r2SCAN+rVV10 predicts that triclinic C<sub>27</sub>H<sub>27</sub>NO<sub>4</sub> (space group P1) has an energy above the convex hull of 172 meV per atom, an E<sub>coh</sub> per atom of 5.03 eV per atom and a crystal density of 1.40 g/cm3.